Crystal & Case & Method & Remark & Smallest-magnitude principal value of the ¹¹B hyperfine tensor [MHz] & Boron-11 HFC principal value (second largest in magnitude) [MHz] & Largest-magnitude principal value of the ¹¹B hyperfine tensor [MHz] & Core contribution to A$_{iso}$(¹¹B) [MHz] \\
\hline
c-boron nitride & C-O pair (C$_\text{N}$–O$_\text{N}$), charge +1, spin 1/2, about C1 symmetry, nucleus: B with 3 N at 1.53 to 1.54 Å and 1 C at 1.72 Å, 1.72 Å from the atom with the most spin & DFT-HSE06 & in a test radical the isotropic part was over 25% off the all-electron value & 5.28 & 5.42 & 53.0 & -16.3 \\